DFT results

| formula | symmetry | system | method | remark | highest phonon wavenumber at q = 0 (without LO–TO splitting) [cm⁻¹] |
|---|---|---|---|---|---|
| TaW3Mo4 | Pmmm | -0.75% biaxial strain in the (100) plane | EAM (force field) | without LO-TO splitting | 268 |
| Sc<sub>2</sub>SeO | No. 166 | - | r2SCAN meta-GGA | without LO-TO splitting | 361 |